Calculated properties

According to DFT (PBE), a (100) slab of Ge₂Si in #119 (6.0 Å film, hydrogen-capped) has a distance between the film's outermost nuclei other than H of 3.975 Å and a shortest distance between two atoms other than H of 2.412 Å.

At the DFT (PBEsol) level, a (010) slab of ordered Si₀.₅Sn₀.₅ in #8 (8.4 Å film, hydrogen-capped) shows a calculated smallest direct gap of 0.924 eV.

At the DFT (PBE) level, TaNbO₅ in #6 shows a calculated widest gap near the Fermi level of 1.770 eV and a calculated gap between filled and empty levels of 1.770 eV.

According to DFT (PBEsol), BaSrCr2O6 in Fm-3m (remark: doubtful) has a density of states within about 0.4 eV of the Fermi level of 0.553 states/eV per atom.

At the MS2 level, a two-dimensional (2D) nanosheet of WMoS₂Se₂ in #8 (1 layer) shows an ionization energy of 5.57 eV.

At the SCAN level, a substitutional Sb impurity at the Te site (SbTe) in ordered CdSe₀.₅Te₀.₅ in #115 (25% Sb) shows a calculated widest gap near the Fermi level of 0.317 eV and a calculated gap between filled and empty levels of 0.000 eV.

According to DFT (PBEsol), Mg₃ZnHg₂O₆ in #5 has a density of 6.519 g/cm³, a mean distance to the nearest neighbour of 2.018 Å, a lattice constant a of 10.54 Å, a lattice constant b of 4.789 Å, a lattice constant c of 6.716 Å and a β of the conventional cell of 107.2 °.

According to GFN1-xTB (tight binding), SnSi₅Ge₃C₃ in #6 has a volume of 17.2 Å³/atom.

At the MS2 level, a (100) slab of ZrPtGe₂ in #31 (8.2 Å film) shows a calculated band gap of 0.00 eV.

According to DFT (PBEsol), a substitutional Ta impurity at the W site (TaW) in ordered W₀.₅Mo₀.₅O₃ in #99 (1 in 4) has a lattice constant a of 5.316 Å, a lattice constant c of 3.978 Å, a mean distance from the doped site to its 5 nearest neighbours of 1.932 Å and a change in volume per atom of 0.880 %.

According to DFT (PBE), Fe₃Co₂Pt in #10 has a lattice constant a of 6.440 Å, a lattice constant b of 2.791 Å, a lattice constant c of 8.460 Å and a β of the conventional cell of 101.2 °.

According to DFT-LDA, a neutral Nb monovacancy (VNb) in ordered Ta₀.₅Nb₀.₅C in #166 (28-atom cell, from the pure elements) has a formation energy of 4.64 eV.